First-principles data

At the DFT-PBEsol level, SrCaF4 in P4/nmm shows an average volume per atom of 14.5 A^3/atom.

According to PET-OMAD-S (machine-learned potential), TaNbO5 in Pm (biaxial ε∥ = +1.6%, (001) plane) has an average volume per atom of 14.1 A^3/atom.